DFT results

| crystal | system | functional | remark | result |
|---|---|---|---|---|
| HNMe2 adsorbed on bare anatase TiO2(101) | adsorbed as the whole molecule, 0.86 per square nanometre | r²SCAN+rVV10 | - | adsorption energy E_ads (negative = exothermic) -1.51 eV |
| Al(tBu)3 adsorbed on α-cristobalite SiO2(101) with 4.9 single silanols per nm² | adsorbed as the whole molecule, 0.61 per square nanometre | ωB97M-V//r²SCAN+rVV10 | the same calculation in r2SCAN+rVV10 missed its lab check | adsorption energy E_ads (negative = exothermic) -1.59 eV |
| GaMe3 adsorbed on bare Si(100), with buckled dimers (p(2×2)) | adsorbed as the whole molecule, 0.85 per square nanometre | r²SCAN+rVV10 | this method missed its lab check; at best metastable, as a reacted form is lower in r2SCAN+rVV10 | adsorption energy E_ads (negative = exothermic) -0.59 eV |
| GaMe3 adsorbed on β-Si3N4(0001) with 6.0 NH2 and 6.0 NH per nm² | adsorbed as the whole molecule, 0.67 per square nanometre | RPA+rSE@PBEsol//r²SCAN+rVV10 | not checked against measurements | adsorption energy E_ads (negative = exothermic) -1.03 eV |
| SiI₂ on Si-terminated h-MoSi₂(101̄1) | - | rev-vdW-DF2 | this method missed its lab check; the surface itself rearranges | E_ads (negative if bound) -2.69 eV; reaction energy to form it from the gases HI, SiH₄ and H₂ -2.78 eV |
| HCOOH adsorbed on Rh(111) precovered with 9.9 CO per nm² | 1.01 nm² cell | RPBE//rev-vdW-DF2 | the same calculation in rev-vdW-DF2 missed its lab check on clean surfaces | E_ads (negative if bound) 0.23 eV |
| HfCp(NMe2)3 adsorbed on hydroxylated monoclinic HfO2(-111), with 2.3 terminal OH and 2.3 bridging OH per nm² | adsorbed as the whole molecule, 0.76 per square nanometre | rev-vdW-DF2//r²SCAN+rVV10 | not checked against measurements | adsorption energy E_ads (negative = exothermic) -0.99 eV |
| c-C(CH₂CH₃)CH₂CH₂CH₂CH/Ru(101̄5) | - | r²SCAN+rVV10//rev-vdW-DF2 | the same calculation in rev-vdW-DF2 missed its lab check | E_ads (negative if bound) -2.58 eV; formation energy ΔEf with respect to gaseous CH₄ and H₂ 4.08 eV |
| Zr(OiPr)4 adsorbed on hydroxylated α-Al2O3(0001), with 15.3 bridging OH per nm² | adsorbed as the whole molecule, 0.73 per square nanometre | ωB97M-V//r²SCAN+rVV10 | not checked against measurements; counts from the monomer, though the vapour can be largely dimers | adsorption energy E_ads (negative = exothermic) -2.20 eV |
| NO/Mo(110), clean surface | adsorbed as the whole molecule, 0.89 per square nanometre | RPBE | the same calculation in r2SCAN+rVV10 missed its lab check | adsorption energy E_ads (negative = exothermic) -3.01 eV |
| SiH3CH2CHCH2 adsorbed on Si-terminated MnP-type RhSi(011) (axes b < a < c) | - | r²SCAN+rVV10//rev-vdW-DF2 | the same calculation in rev-vdW-DF2 missed its lab check | E_ads (negative if bound) -1.18 eV; reaction energy to form it from the gases CH₄, SiH₄ and H₂ 2.22 eV |
| SiO adsorbate on the Al/Ir-terminated IrAl(110) facet | - | RPBE//rev-vdW-DF2 | the same calculation in rev-vdW-DF2 missed its lab check; a pose that displaces a surface atom is lower | E_ads (negative if bound) -2.46 eV; reaction energy to form it from the gases H₂O, SiH₄ and H₂ -1.10 eV |
| CO adsorbed on Co/Si-terminated CoSi2(110) | - | RPBE//rev-vdW-DF2 | the same calculation in rev-vdW-DF2 missed its lab check | E_ads (negative if bound) -1.39 eV; reaction energy to form it from the gases CH₄, H₂O and H₂ 1.33 eV |
| iPrOH adsorbed on a free monolayer of MoS2 | adsorbed as the whole molecule, 0.72 per square nanometre | r²SCAN+rVV10 | not checked against measurements | adsorption energy E_ads (negative = exothermic) -0.33 eV |